Calculated properties

WIrRh2 (Amm2) by r2SCAN meta-GGA -> unit-cell parameter a 4.362 Å, unit cell dimension b 5.485 Å, lattice constant c 9.479 Å
BiSb3Se8 (P1) by PET-MAD-S 1.6+D3(BJ) (machine-learned potential) -> G_VRH 10.98 GPa, E_VRH 28.47 GPa, max. Γ phonon freq. (computed cell) 254.6 cm^-1, ΔE_mix vs. C2/m SbSe2 and C2/m BiSe2 0.704 meV per atom, Poisson's ratio from the Hill-averaged bulk and shear moduli 0.297
ZrTi2SnSe8 (P2) by MS1 -> D(E) averaged from about 0.4 eV below to about 0.4 eV above EF 0.177 states/eV per atom
Ta2W, thin film exposing the (001) face, roughly 10 angstroms thick by HSEsol -> computed band-gap energy 0.00 eV